{"compound": "LiCaUF8", "space_group": "#82", "system": "H_i[0], 33-atom cell, from the pure elements", "method": "r²SCAN", "defect formation enthalpy ΔH_f [eV]": -0.67}